Calculated properties

compound & symmetry & case & theory & remark & ΔEf [eV] \\
\hline
In3P2As & P3m1 & neutral P-on-As antisite, 24-atom cell, from the pure elements & revPBE+D3 & doubtful: it includes the strain energy of another functional's geometry & -0.11 \\
SeTeW & - & neutral V_Se defect in a sheet, 36-atom cell, from the pure elements & MACE-MPA-0 (machine-learned potential) & - & 2.48 \\
δ-WN & P-6m2 & neutral N vacancy, 36-atom cell, W-rich & SevenNet-0 (machine-learned potential) & - & 0.62 \\
rhombohedral ordered Sn₀.₂₅Si₀.₇₅ & R3m, rhombohedral & neutral Si_Sn defect, 28-atom cell, Si-rich & DFT-PBE & - & 0.08 \\
tetragonal LaRu₂Si₂ & I4/mmm, tetragonal & neutral V_Si defect, 25-atom cell, from the pure elements & SevenNet-l3i5 (machine-learned potential) & - & 3.80 \\
cubic Nb₆PbSn & Pm3̄, cubic & neutral Pb_Nb defect, 32-atom cell, from the pure elements & PET-OMat-S (machine-learned potential) & - & 1.37 \\
trigonal C₂Ge₃S₂ & P3, trigonal & neutral Cᵢ defect, 28-atom cell, from the pure elements & DFT-PBEsol & doubtful: the cells may differ in a second way, such as a distortion that only some of them made, so their differences needn't come from the stated change & 0.95 \\
monoclinic ordered TaAs₁.₅P₀.₅ & Cm, monoclinic & neutral Nᵢ defect, 36-atom cell, from the pure elements & DFT-r2SCAN & doubtful: it includes the strain energy of another functional's geometry & 2.00 \\
WMoSe4 & P-6m2 & neutral Mo vacancy, under -1.6% of biaxial strain in the (0001) plane, 24-atom cell, from the pure elements & optB88-vdW & - & 4.61 \\
monoclinic H₂LiN & C2, monoclinic & neutral V_H defect (site 2 of 2), 32-atom cell, from the pure elements & DFT-PBEsol & - & 2.60 \\
monoclinic Al₂Ga₂GeO₈ & C2/m, monoclinic & neutral V_O defect (next to 2 Al and 1 Ge), 39-atom cell, from the pure elements & DFT-PBEsol & - & 5.21 \\
orthorhombic MoTa & Cmmm, orthorhombic & neutral V_Ta defect, 32-atom cell, Ta-rich & SevenNet-0 (machine-learned potential) & - & 2.47 \\
cubic Laves phase V₂Zr & - & neutral Zr_V defect, 24-atom cell, Zr-rich & DFT-PBE & doubtful: it includes the strain energy of another functional's geometry & 0.81 \\
tetragonal ordered Ge₀.₅Si₂.₅N₄ & I4̄, tetragonal & neutral V_N defect (next to 1 Ge and 2 Si), 28-atom cell, from the pure elements & PET-OMat-S (machine-learned potential) & - & 3.60 \\
W2Mo2Se7Te & P3m1 & neutral W vacancy (site 2 of 2), 36-atom cell, from the pure elements & r2SCAN+rVV10 & doubtful: it includes the strain energy of another functional's geometry & 4.97 \\
monoclinic ordered MgAl₀.₅In₀.₅PO₅ & P2₁, monoclinic & neutral V_O defect (site 5 of 10), 32-atom cell, from the pure elements & DFT-PBEsol & - & 4.97 \\